Computed values

## MgBe15Te8S8 [C2]
r²SCANh results
calculated band gap with spin-orbit coupling: 2.99 eV
density: 4.00 g/cm³
energy above competing phases: 95 meV/atom

## PdSO3 [P21/m]
r²SCAN+rVV10 results
volume: 13.9 Å³ per atom

## NdTaO4 [P2/c]
HSE06 results
remark: 4f levels left out
calculated least direct gap: 5.98 eV
calculated band gap with spin-orbit coupling: 5.57 eV

## Ag2CdSiTe2S2 [C2]
r²SCAN+rVV10 results
net moment: 0.00 μB per atom